Simulation summary

Compound  Space group  Method  Computed band gap [eV]
Eu4As2O  I4/mmm  HSE06 hybrid DFT  0.00
CuNi4O5  I4/m  r²SCAN+U  0.69